Calculated properties

We ran r2SCAN+rVV10 on hydroxylated bixbyite Y$_{2}$O$_{3}$(111) (3.1 bridging OH/nm²) after adsorption of 4.1 HF/nm² (1.94 nm² surface cell) (remark: from a provisional projection) and found that its average F-Y ICOHP for added F bonded to 4 Y (at least one of them more than 0.6 Å above the F) is -2.32 eV and its avg. F-Y ICOBI bond order (added F bonded to 4 Y, ≥1 of them over 0.6 Å above it) is 0.22.
We ran transition-state theory on PBE0-D3(BJ) on the gas-phase reaction SiH3(vinyl) → SiH2 + C2H4 (remark: not checked against measurements) and found that its log10 of the high-pressure-limit rate constant in s⁻¹ at 200 °C is -15.6, its log10 of the high-pressure-limit rate constant in s⁻¹ at 300 °C is -10.5 and its log10 of the high-pressure-limit rate constant in s⁻¹ at 400 °C is -6.9.
We ran optB88-vdW//rev-vdW-DF2 on SiCl$_{3}$F adspecies on the Si termination of Mo$_{5}$Si$_{3}$(110) (remark: the same calculation in rev-vdW-DF2 missed its lab check) and found that its adsorption energy E$_{ads}$ (negative = bound) is -0.49 eV and its formation energy w.r.t. HF(g) + SiH$_{4}$(g) + HCl(g) + H$_{2}$(g) is -4.26 eV.
We ran DFT-r2SCAN on polar orthorhombic ZrO$_{2}$ (space group 29) with cation-site Ca at 3.12% and compensating O vacancies on 1.56% of the O sublattice (zero stress, one Zr$_{31}$CaO$_{63}$ special quasirandom structure (SQS)) and found that its ε$_{r}$^S (static, mean) is 25.9, its static dielectric tensor component ε$_{11}$ at fixed strain, with 1 along the long axis a is 21.8, its constant-strain static dielectric constant, b-axis component is 27.3 and its static dielectric constant parallel to the polarization axis c at constant strain is 28.5.
We ran CCSD(T)//ωB97X-D3(BJ) on the CoOI + I⁺ + 2e⁻ channel in the electron ionization of gas-phase CoOI$_{2}$ (remark: not checked against measurements; includes a large, rough spin-orbit shift; a ground state's spin is unsure) and found that its 0 K thermochemical threshold energy is 10.80 eV.
We ran r2SCAN+rVV10 on a surface C atom (bonded to 3 H, and to F of the adsorbate; 0.9 Å below the adsorbate-free surface's top heavy atom) beside reacted F2 (split into F (on Si) and CH3F (with CH3 from the slab, with no bond to the surface)) on TMS-functionalized α-cristobalite SiO$_{2}$(101) with 2.4 O-TMS and 2.4 OH per nm² (0.61 nm⁻² coverage) (remark: one of several forms of this termination; other products may be lower) and found that its d(C–H) is 1.09 angstrom and its bond length between surface C and adsorbate F is 1.41 angstrom.
When a pair of neutral Kr and I atoms in vacuum (lowest electronic state found, unrestricted calculation) is calculated with scalar-relativistic r2SCAN, the net unpaired electron count at an internuclear distance of 2.2 Å is 1, the net unpaired electron count at an internuclear distance of 2.4 Å is 1, the net unpaired electron count at an internuclear distance of 2.6 Å is 1, the net unpaired electron count at an internuclear distance of 2.8 Å is 1, the net unpaired electron count at an internuclear distance of 3 Å is 1 and the net unpaired electron count at an internuclear distance of 3.25 Å is 1.
We ran HSE06 on r2SCAN geometries on a Ga atom (bonded to 4 O; 3.84 Å from the defect) at interstitial H (charge -1; as H on metal; nearest metals Zn at 1.8 Å, Zn at 2.0 Å, Ga at 2.0 Å, Ga at 2.8 Å and Zn at 3.1 Å) in a-InGaZnO$_{4}$ model prepared by cooling at 3 K/ps (remark: such values missed their lab check; a learned potential made the glass; usually not the lowest form at this charge; the sign means little, as η is near 1) and found that its gallium-71 quadrupolar coupling C_Q is -25.1 MHz.
When the loss of one CH$_{3}$CH(CH$_{2}$)CH$_{3}$ ligand from Al(CH$_{3}$CH(CH$_{2}$)CH$_{3}$)3Cl* to form Al(CH$_{3}$CH(CH$_{2}$)CH$_{3}$)2Cl* + CH$_{3}$CH(CH$_{2}$)CH$_{3}$* on the Al-terminated RuAl(100) facet is calculated with harmonic transition-state theory on optB88-vdW//rev-vdW-DF2 (remark: the same calculation in rev-vdW-DF2 missed its lab check on barriers; only an estimate, as no saddle converged), the log₁₀ of the forward rate constant k$_{f}$ (s⁻¹) at 200 °C is 5.0, the log₁₀ of the forward rate constant k$_{f}$ (s⁻¹) at 300 °C is 6.5, the log₁₀ of the forward rate constant k$_{f}$ (s⁻¹) at 400 °C is 7.6 and the log10 of the reverse rate constant in s⁻¹ at 300 °C, per site at unit coverages is 2.7.
We ran LAK on r2SCAN geometries on an O vacancy (charge +1; the missing O was bonded to 1 Ga and 3 Zn; nearest metals Zn at 2.0 Å, Zn at 2.1 Å, Zn at 2.3 Å, Zn at 3.0 Å and Ga at 3.0 Å) in amorphous Ga-Zn mixed oxide with a molar Ga-to-Zn ratio of 1:2 (remark: not checked against measurements; a learned potential made the glass; this form is never the stable one in HSE06) and found that its root-mean-square width of the entire electron spin resonance spectrum arising from indium, gallium and hydrogen hyperfine interactions is 1.5 mT, its standard deviation of the full EPR spectrum due to In, Ga and H hyperfine splittings excluding the largest-contributing nucleus is 0.7 mT and its spin PR (fraction of the ~160-atom supercell) is 0.068.
We ran PBE0-D3(BJ)//ωB97X-D3(BJ) on the gas-phase ion-pair formation e⁻ + nOctSH → CH3CH2CH2CH2CH2CH2CH2CH2⁺ (rearranged) + SH⁻ + e⁻ (parent molecule: 1-octanethiol) (remark: not checked against measurements) and found that its 0 K thermochemical threshold energy is 7.68 eV.
When single-crystal zinc with (0001) surface orientation is calculated with RPBE, the electron work function is 3.68 eV.
When m-phase Hf$_{0.5}$Zr$_{0.5}$O$_{2}$ (P21/c) with a cerium content of 6.25% of all cations (epitaxial constraint: polar phase (001), biaxial strain +2%, orientation of lowest energy for this phase, 1 SQS, Hf$_{15}$Zr$_{15}$Ce$_{2}$O$_{64}$) is calculated with DFT-PBEsol (remark: not checked against measurements), the ε$_{r}$^S (static, mean) is 20.2, the out-of-plane static dielectric constant at constant strain, long and twofold axes lying in the film plane is 22.9, the mean optical dielectric constant is 5.25, the smallest principal component of the clamped static dielectric tensor is 17.2, the intermediate principal value of the clamped static dielectric tensor is 20.4 and the largest principal low-frequency dielectric constant, clamped (fixed strain) is 23.0.
When a carbon atom occupying a silicon lattice site (C$_{\mathrm{Si}}$) in β-Si$_{3}$N$_{4}$ (charge -3, spin 1/2, about C1 symmetry, nucleus: Si with 4 N at 1.72 to 1.74 Å, 2.51 Å from the atom with the most spin) is calculated with PBEsol on HSE06 geometries (remark: this charge is never the stable one), the atomic spin population (Voronoi partitioning) is 0.010 electrons.
When [In(C$_{2}$H$_{7}$NO)(OH)(H$_{2}$O)$_{3}$]2+ in water (octahedral, singlet, ligand bound by 1 alcohol OH and 1 amine N, protonated at coordinated alcohol O; ligand, in any protonation state: ethanolamine) is calculated with B3LYP-D4/C-PCM with 12 explicit outer waters (remark: a species may have a lower form), the In–N(ligand amine) distance (mean) is 2.240 angstrom, the mean bond length from In to the ligand's alcohol OH is 2.267 Å, the In–O(H) bond length (avg.) is 2.103 angstrom, the ⟨r(In–OH2)⟩ is 2.237 angstrom, the number of solute–outer water hydrogen bonds with the solute as donor is 10 and the number of hydrogen bonds accepted from outer-sphere water molecules is 4.
We ran transition-state theory on rev-vdW-DF2//r2SCAN+rVV10 on the reaction Si(nBu)(OH)3 → C4H11O3Si* + H* (by O-H scission; Si(nBu)(OH)3 = butyltrihydroxysilane) on a-HfO$_{2}$ (6.7 OH/nm²) (1.19 nm² slab cell, gas phase at 10 Pa) (remark: this method missed its lab check on sticking probabilities; one patch of a glass that a learned potential made; other bonds change too) and found that its common logarithm of the forward reaction rate coefficient (per second, from the adsorbed state) at 250 °C is 11.3.